Simulation summary

C4H8Br2CdN8 (space group P21/c) / r²SCAN+rVV10 / compression modulus 20 GPa
afwillite (Ca3Si2O6(OH)2·2H2O) / r²SCAN / conduction-band effective mass at 10° from the normal to the (001) plane 0.47 m_0 / me* perpendicular to that axis 0.49 m_0